AM05 run on Rh₇Ga [Fm-3m, #225], uniaxial strain ε = +2.4% along [001] finished: density of states within about 0.2 eV of the Fermi level = 1.050 states/eV per atom, energy relative to the unstrained cell = 6.365 meV/atom, uniaxial stress, positive in tension = 6.357 GPa
HSEsol+SOC run on Sr₂Cu₂InSi [P4mm, #99], cell parameters taken from Sr₂Ir₂InSi finished: density of states within about 0.2 eV of the Fermi level = 0.394 states/eV per atom